Simulation summary

Calculations on Rb$_{3}$VTe$_{2}$Se$_{2}$ in Fmm2 with r2SCAN+rVV10 yield an average Bader charge of Rb of 0.79 e, an average Bader charge of V of 1.35 e, an average Bader charge of Te of -0.96 e and an average Bader charge of Se of -0.91 e.
Calculations on CsNbSBr$_{4}$ in C2 with r2SCAN+rVV10 yield an average Bader charge of Cs of 0.86 e, an average Bader charge of Nb of 2.04 e, an average Bader charge of S of -0.68 e and an average Bader charge of Br of -0.55 e.
Calculations on Ag$_{3}$GeBr$_{2}$F$_{6}$ in C2/m with DFT (r2SCAN) yield an average Bader charge of Ag of 0.77 e, an average Bader charge of Ge of 2.79 e, an average Bader charge of Br of -0.30 e and an average Bader charge of F of -0.75 e.
Calculations on CaYAgSe3 in C2/m with DFT (r2SCAN) yield an average Bader charge of Ag of 0.25 e, an average Bader charge of Ca of 1.54 e, an average Bader charge of Y of 1.96 e and an average Bader charge of Se of -1.25 e.